Computed values

With DFT (r2SCAN), we obtain for RbK2GdF6 in C2/m an absolute difference between majority- and minority-spin VBM energies of 0.78 eV and an E_CBM(opposite spin) − E_CBM of 0.07 eV.
Calculations on La6Al2SiS14 in P3 with DFT (r2SCAN) yield a shear modulus of elasticity of 31.7 GPa, a Young's modulus E of 81.4 GPa, a Poisson's ratio (μ) of 0.28, a D_calc of 4.19 g/cm3, a K of 61.7 GPa and an elastic anisotropy index Aᵁ of 0.26.
With DFT (r2SCAN), we obtain for Cu2MnGeTe2S2 in Fmm2 a 4p orbital population per Ge atom (occupied states) of 2.3, a 5s orbital population per Te atom (occupied states) of 1.8, a VBM-referenced center of mass of the occupied Te 5s partial DOS of -11.71 eV, a 5p orbital population per Te atom (occupied states) of 4.6, a VBM-referenced center of mass of the occupied Te 5p partial DOS of -3.22 eV and a 3p orbital population per S atom (occupied states) of 4.8.
With r2SCAN shifted to the HSE06 gap, we obtain for CsLiRe2O8 in P-3m1 an optical absorption edge at 1 μm⁻¹ (direct transitions only) of 5.92 eV, a calculated absorption edge offset above Eg of 0.10 eV, an optical absorption edge at 10 μm⁻¹ (direct transitions only) of 6.00 eV, a direct absorption coefficient at 589 nm of 0.00 per μm and an ideal solar cell efficiency for a 0.5 μm thick absorber with direct absorption only of 0.0 %.
Calculations on La4Cu3Sb8 in I-42m with r2SCAN+rVV10 yield an electronic DOS at the Fermi energy of 0.34 per eV per atom.
With r2SCAN+U+rVV10 shifted to the HSE06 gap, we obtain for beta-K2SO4-type Rb2CoCl4 a long-wavelength index of refraction of 1.64, an ε∞ of 2.68, a real refractive index (589 nm) of 1.66, a long-wavelength birefringence of 0.018, an optical anisotropy Δn (589 nm) of 0.019 and an Abbe value of 42.
With r2SCAN+rVV10, we obtain for C10H22Br2N4O2 in P-1 a C45 of 0.6 GPa, a C46 of 0.6 GPa and a C56 of -0.5 GPa.
With DFT (r2SCAN), we obtain for Er2ZnS4 in Pnma (remark: 4f levels left out) a band gap pressure coefficient of -24.9 meV/GPa, a calculated V(dE_g/dV) of 1.84 eV, a calculated hydrostatic deformation potential of the lowest direct gap (dE/d ln V) of 1.84 eV and a K of 73.8 GPa.
With r2SCAN+U, we obtain for Fr2Cu3CoF12 in C2/m a Bader partial charge averaged over Fr sites of 0.96 e, a Bader partial charge averaged over Cu sites of 1.58 e, a Bader partial charge averaged over Co sites of 1.95 e and a Bader partial charge averaged over F sites of -0.72 e.
Calculations on MnC6N2H4Br2 in P21 with r2SCAN+rVV10 yield an E above hull of 248 meV/atom, a cohesive energy of 4.95 eV atom⁻¹ and a D_calc of 2.42 g/cm3.
Calculations on ScMg4 in I4/mmm with DFT (r2SCAN) yield an unscreened Drude plasma frequency ħω_p of 4.84 eV, an unscreened plasma energy (minimum over polarisation directions) of 4.47 eV, an energy of the lowest-lying plasmon of 11.64 eV, a localised surface plasmon Q factor (−ε1/ε2) for 633 nm light of 0.72, a solar absorptance of an opaque sample of 27 % and a luminous transmittance of a 10 nm thick film of 19 %.
With hybrid DFT (HSE06), we obtain for K3Ce2PuSe6 in C2/m a calculated direct band gap of 2.83 eV.
Calculations on Pd8Sn2As in P4/mmm with DFT (r2SCAN) yield an electronic density of states N(EF) with SO coupling of 0.41 per eV per atom.
Calculations on K2NiTiS4 in C2/c with r2SCAN+rVV10 shifted to the HSE06 gap yield a calculated absorption edge offset above Eg of 0.07 eV, an optical absorption edge at 10 μm⁻¹ (direct transitions only) of 2.57 eV, a direct absorption coefficient at 589 nm of 0.00 per μm and an ideal solar cell efficiency for a 0.5 μm thick absorber with direct absorption only of 12.1 %.
Calculations on PtIn4Ga in I41/amd with DFT (r2SCAN) yield a Bader partial charge averaged over Pt sites of -1.30 e, a Bader partial charge averaged over In sites of 0.44 e and a Bader partial charge averaged over Ga sites of -0.47 e.
Calculations on BaSrBe2Cl8 in R-3 with r2SCAN+rVV10 shifted to the HSE06 gap yield an optical absorption edge at 1 μm⁻¹ (direct transitions only) of 7.14 eV, a calculated absorption edge offset above Eg of 0.19 eV, an optical absorption edge at 10 μm⁻¹ (direct transitions only) of 7.46 eV, a direct absorption coefficient at 589 nm of 0.00 per μm and an ideal solar cell efficiency for a 0.5 μm thick absorber with direct absorption only of 0.0 %.
With r2SCAN+U, we obtain for MgVF5 in C2/c a heat of formation of -3.44 eV atom⁻¹.
With r2SCAN+rVV10 shifted to the HSE06 gap, we obtain for C7H7IO2 in P21 a principal index of refraction at λ = 589 nm with vibration direction 29° from c of 1.77, an index of refraction at 589 nm along a principal axis tilted 41° from a of 1.87 and a b-axis refractive index at 589 nm of 2.05.
With hybrid DFT (HSE06), we obtain for RbLiGeBr4 in P21/m a calculated VBM–CBM gap of 3.51 eV.
Calculations on HfPdAg in I4mm with DFT (r2SCAN) yield a Hf-site Vzz of 4.75 ×10²¹ V/m², an asymmetry parameter of the electric field gradient at Hf of 0.00, a Hf quadrupolar coupling magnitude of 387 MHz, a max. NQR freq. (Hf) of 82.9 MHz, a Pd-site Vzz of -6.38 ×10²¹ V/m² and an asymmetry parameter of the electric field gradient at Pd of 0.00.
With DFT (r2SCAN), we obtain for NaTi5Se8 in C2/m a bulk modulus of 51 GPa.
With DFT (r2SCAN), we obtain for PaCo2Ni in P4/mmm a shortest Co–Ni bond length of 2.66 Å and a shortest Pa–Co bond length of 2.66 Å.
Calculations on Cu2ZnF6 in Pnnm with r2SCAN+U yield a 3d orbital population per Cu atom (occupied states) of 9.1, a VBM-referenced center of mass of the occupied Cu 3d partial DOS of -2.71 eV, a 3d orbital population per Zn atom (occupied states) of 10, a VBM-referenced center of mass of the occupied Zn 3d partial DOS of -3.17 eV, a 2p orbital population per F atom (occupied states) of 5.7 and a VBM-referenced center of mass of the occupied F 2p partial DOS of -3.02 eV.
With DFT (r2SCAN), we obtain for Hf4GaSi in P4/mcc an average interband contribution to Im(ε) in the 800–2500 nm range of 28.